Calculated properties

1. scandium aluminate, film with its surfaces parallel to the (010) planes, film thickness ~8 Å, plane indexed on the ordered lattice: HSE06 theoretical band gap 4.9 eV
2. TaO2I (Cmcm, #63), freestanding sheet, 2 layers thick: rev-vdW-DF2 theoretical band gap 0.7 eV
3. Ag3Al (R-3m, #166): SG4 theoretical band gap 0.0 eV
4. barium hexafluorotitanate (R-3m, #166), (11-20)-oriented surface, 11.1 Å thick film: vdW-DF3-opt2 theoretical band gap 4.4 eV
5. MgCdHgTe3 (Cm, #8), (010)-oriented surface, 6.9 Å thick film: HSEsol theoretical band gap 2.2 eV
6. Ca4CdAu3Zn8 (Cm, #8): PBEsol theoretical band gap 0.0 eV
7. RbNbI2Cl4 (P-1, #2): TASK theoretical band gap 1.6 eV
8. ferruccite (sodium fluoroborate) (Cmcm, #63), (100)-oriented surface, 6.8 Å thick film: r2SCAN theoretical band gap 9.0 eV